Calculated properties

| formula | symmetry | theory | unit cell dimension a [angstrom] | experiment |
|---|---|---|---|---|
| rock-salt EuTe | Fm3̄m, no. 225 | vdW-DF2 | 6.740 | a = 6.61 Å |